First-principles data

Task: estimate the DFT (LDA) result for polar orthorhombic Hf$_{0.75}$Zr$_{0.25}$O$_2$ with Ge substituting for 3.12% of the cations (no applied stress, one quasirandom Hf$_{23}$Zr$_8$GeO$_{64}$ supercell, single-domain homogeneous reversal by way of the T phase (P4_2/nmc)) (remark: the same calculation in r2SCAN+rVV10 missed its lab check; real films switch at far lower fields).
Answer: intrinsic coercive field from the path's steepest slope (forward) 13.6 MV/cm and intrinsic coercive field from the path's steepest slope (backward) 13.2 MV/cm

Task: estimate the rev-vdW-DF2 result for the band of the O-H stretch of OH bonded to Zn (one mode per cell) at the reacting site before the step Zn-O-H* + HfCl4 → Zn-O-HfCl3* + HCl (earlier: ZnMe2 binds at O-H and loses Me as CH4, then H2O replaces the grafted group's Me with OH, releasing CH4) on α-cristobalite SiO$_2$(101) with a single-silanol density of 4.9 nm⁻² (slab model with a cell area of 1.6 nm²) (remark: not checked against measurements).
Answer: infrared intensity (per cell, field normal to the surface) 4.4 km/mol

Task: estimate the HSE06 on r2SCAN geometries result for an O atom (bonded to 1 In and 2 Ga at 1.82 to 2.13 Å) in a-InGaZnO$_4$ model prepared by cooling at 3 K/ps (melt-quench model no. 6, without defects) (remark: such values missed their lab check; a learned potential made the glass).
Answer: quadrupole coupling C_Q of ¹⁷O 6.21 MHz

Q: What does rev-vdW-DF2 give for the reaction Si2H6* → 2 SiH3* on Si-terminated CoSi2(111) precovered with 3.4 (EtCp) per nm² (periodic surface cell of 1.49 square nanometres) (remark: the layer has a lower arrangement that the search missed; DFT didn't follow the whole path)?
A: The Si-Si distance in the transition state (breaking bond) is 2.57 Å, the magnitude of the transition state's imaginary frequency (rigid slab) is 216 cm-1, the net Bader charge on the adsorbate in the transition state is -0.07 e and the zero-point correction to the forward barrier is 0.02 eV.